Simulation summary

regular Hf-O bond near the interface of HfO₂ on GaN(0001), 1.4 Å into the amorphous HfO2 from interface 1, the Ga face, (0001), of GaN against HfO2, total charge 0, reaction: among the atoms of Hf-O + H2, a step that breaks H-H and forms O-H, Hf-H and Hf-H
functional: RPBE
remark: one path at one site in one model; a more direct path may be much lower; not checked against measurements
ETS − E(site⁰) − E(H₂, gas): 2.54 eV

an O vacancy near the interface of amorphous Hf0.5Zr0.5O2 on amorphous SiO2, 0.3 Å into the amorphous Hf0.5Zr0.5O2 from interface 1, total charge 0, reaction: the O vacancy + H2 → 2 H on its cations
functional: HISS
remark: one path at one site in one model; the H2 is bound to the site; not checked against measurements
ETS − E(site⁰) − E(H₂, gas): 0.70 eV
energy change from the isolated neutral site and gaseous H₂ to the final state: -0.78 eV

ordinary Al–O bond in the vicinity of the interface of amorphous Al₂O₃ on amorphous SiO₂, 0.1 Å into the amorphous Al2O3 from interface 2, total charge 0, reaction: Al-O + H2 → Al-H + H-O
functional: r2SCAN+rVV10
remark: one path at one site in one model; the bonds that change differ from those named; more than one step, with one saddle converged; not checked against measurements
ETS − E(site⁰) − E(H₂, gas): 2.36 eV